Calculated properties

Formula; System; Functional; Remark; Result
adlayer of RhCp on Rh(211); 1.78 nm² surface supercell; RPBE//rev-vdW-DF2; "not checked against measurements; a forced packing, past saturation"; mean formation energy per adsorbate at 5.1 per nm², against Rh(s), CH4(g) and H2(g) 7.25 eV
atomic O adlayer on Si-terminated C49-TiSi2(021) (a < c < b); 1.36 nm² surface supercell; RPBE//rev-vdW-DF2; "not checked against measurements; the surface itself rearranges; may be far too high, as forms that rebuild the surface were set aside"; "E_form per adsorbate (mean, 14.7 nm⁻², O2(g) reference) -3.22 eV; E_form per adsorbate (mean, 16.9 nm⁻², O2(g) reference) -3.20 eV"
adlayer of MoCp on Si-terminated hexagonal MoSi2(10-11); 1.07 nm² surface supercell; rev-vdW-DF2; "not checked against measurements; the surface itself rearranges; may be far too high, as forms that rebuild the surface were set aside"; mean formation energy per adsorbate at 5.6 per nm², against Mo(s), CH4(g) and H2(g) 5.79 eV
Al/W(110) adlayer system with atomic Al; 1.14 nm² surface supercell; r2SCAN+rVV10//rev-vdW-DF2; not checked against measurements; "average formation energy per adsorbate at a coverage of 0.9 nm⁻², relative to bulk Al -0.64 eV; average formation energy per adsorbate at a coverage of 8.8 nm⁻², relative to bulk Al -1.04 eV; average formation energy per adsorbate at a coverage of 10.5 nm⁻², relative to bulk Al -1.06 eV; average formation energy per adsorbate at a coverage of 12.3 nm⁻², relative to bulk Al -1.00 eV; average formation energy per adsorbate at a coverage of 14.1 nm⁻², relative to bulk Al -0.95 eV"
adlayer of TiCp on Al-terminated γ-TiAl(110); 1.83 nm² surface supercell; r2SCAN+rVV10//rev-vdW-DF2; "not checked against measurements; at best metastable in rev-vdW-DF2; a forced packing, past saturation; the energy of spin polarization is rev-vdW-DF2's; the slab's lower magnetic state isn't used"; mean formation energy per adsorbate at 4.9 per nm², against Ti(s), CH4(g) and H2(g) 5.34 eV
an adlayer of (CH3)3CN on Mo/N-terminated β-Mo2N(001); 1.62 nm² cell; optB88-vdW//rev-vdW-DF2; "not checked against measurements; a forced packing, past saturation"; adlayer formation energy per adsorbate at 4.3 nm⁻², from CH4(g), NH3(g) and H2(g) 2.15 eV
layer of CN adsorbed on the nitrogen-terminated (10-11) face of epsilon-TaN; 1.12 nm² surface supercell; r2SCAN+rVV10//rev-vdW-DF2; "not checked against measurements; lies above a mixture of thinner and denser layers in rev-vdW-DF2"; adlayer formation energy per adsorbate at 8.9 nm⁻², from CH4(g), NH3(g) and H2(g) 2.47 eV
an adlayer of SiCl on Mo(111); 1.2 nm² cell; optB88-vdW//rev-vdW-DF2; at best metastable in rev-vdW-DF2; "adlayer formation energy per adsorbate at 9.2 nm⁻², from SiH4(g), HCl(g) and H2(g) -2.39 eV; adlayer formation energy per adsorbate at 11.6 nm⁻², from SiH4(g), HCl(g) and H2(g) -1.96 eV"
adlayer of SiF on the Si-terminated (111) surface of NiSi2; 1.15 nm² surface supercell; optB88-vdW//rev-vdW-DF2; "not checked against measurements; the surface itself rearranges"; adlayer formation energy per adsorbate at 11.3 nm⁻², from HF(g), SiH4(g) and H2(g) -1.17 eV
N/Co(0001) adlayer system with atomic N; 0.85 nm² surface supercell; rev-vdW-DF2; not checked against measurements; "E_form per adsorbate (mean, 14.1 nm⁻², N2(g) reference) 0.20 eV; E_form per adsorbate (mean, 15.3 nm⁻², N2(g) reference) 0.36 eV; E_form per adsorbate (mean, 16.5 nm⁻², N2(g) reference) 0.50 eV"
Ni(111) slab with an OH adsorbate layer; 0.85 nm² surface supercell; rev-vdW-DF2; "not checked against measurements; at best metastable in rev-vdW-DF2"; "ΔEf per adsorbate at 14.2 nm^-2 vs. H2O(g) and H2(g), mean 0.11 eV; ΔEf per adsorbate at 15.3 nm^-2 vs. H2O(g) and H2(g), mean 0.23 eV"
layer of NH2 adsorbed on the nickel/silicon-terminated (010) face of NiSi (indexed with b < a < c); 1.16 nm² surface supercell; RPBE//rev-vdW-DF2; "not checked against measurements; at best metastable in rev-vdW-DF2; lies above a mixture of thinner and denser layers in rev-vdW-DF2"; ΔEf per adsorbate at 8.7 nm^-2 vs. NH3(g) and H2(g), mean -0.10 eV